Computed values

Q: What does WC give for GeSi₅ (space group P3m1, no. 156)?
A: The computed band gap is 0.5 eV.

Q: What does PET-OMat-S (machine-learned potential) give for GeSb4Se4 (space group P-3m1) (remark: doubtful: it includes the strain energy of another functional's geometry)?
A: The energy of formation is -0.2 eV per atom.

Task: estimate the LDA+SOC result for hcp Cu (space group P6₃/mmc, no. 194).
Answer: density of states within about 0.2 eV of the Fermi level 0.327 states/eV per atom and mean Fermi velocity 9.580 10⁵ m/s

Q: What does DFT (PBE) give for a nanosheet of GaS?
A: The lowest optical phonon at the zone centre (negative if imaginary) is 68.56 cm⁻¹.